Simulation summary

crystal & system & theory & B-O Wiberg bond order (bond to the leaving group) & intrinsic atomic orbital charge on the central B [e] & intrinsic atomic orbital charge on the leaving O [e] \\
\hline
second intermediate in the aqueous cleavage of the B-O bond of B(OH)F-OSi(OH)3 (a cluster model of borosilicate glass) by HF with H3O⁺ & 3 further explicit waters, etchant at 1 mol/L, its parts already together, associative path; at this point: adduct & ωB97M-V/SMD//B3LYP-D4 & 0.59 & 1.04 & -0.76 \\